At the r2SCAN+rVV10 level, a 2D sheet of Sc2CF2 (P-3m1, no. 164) (1-layer-thick film) shows a calculated smallest direct gap of 1.755 eV.
According to r2SCAN, the (010) facet of cesium lithium antimonide (Cs2LiSb) (Cmcm, no. 63) (13.1 Å thick) has an electron affinity of 2.28 eV.
At the HSEsol level, a neutral Cu vacancy in Ag5Cu (P4/mmm) (24-atom cell) shows a density of states within about 0.4 eV of the Fermi level of 0.237 states/eV per atom.
According to SevenNet-l3i5 (machine-learned potential), intermetallic VNi7 (Amm2, no. 38) has a volume of 10.9 Å³/atom.
According to HSE06, a (100) thin film of intermetallic Rh6CoPt2 (around 11 Å in thickness, indices relative to the ordered structure's axes) has a calculated band gap of 0.00 eV.
According to r2SCAN, RbNaMg2Bi2 (P4mm) has a lattice constant a of 4.817 Å and a lattice constant c of 8.756 Å.
At the r2SCAN level, a neutral Si vacancy defect (Vac_Si) in Hf3C2Si (P63/mmc, no. 194) (36 atoms per supercell, pure elements as reference) shows a formation energy of 2.07 eV.
At the HSE06 level, KSrBrI2 (Cmcm, no. 63) shows a calculated widest gap near the Fermi level of 4.684 eV and a calculated gap between filled and empty levels of 4.684 eV.
At the HSE06 level, the (100) facet of SrGeV2O8 (C2/m, no. 12) (12.6 Å thick) shows a calculated smallest direct gap of 2.593 eV.
According to r2SCAN, the (100) facet of intermetallic Co2Ag2Cu3 (C2/m, no. 12) (8.5 Å thick) has a net magnetic moment of 0.55 μB/atom.
According to PBEsol, NiPdSe2 (Pnnm) has a density of states within about 0.4 eV of the Fermi level of 0.637 states/eV per atom and an energy of mixing from PdSe and NiSe in the P63/mmc structure of 24.87 meV/atom.
At the PET-OMat-S (machine-learned potential) level, ordered Ba0.5Sr1.5Zn (P4mm, no. 99) shows a bulk modulus of 16 GPa.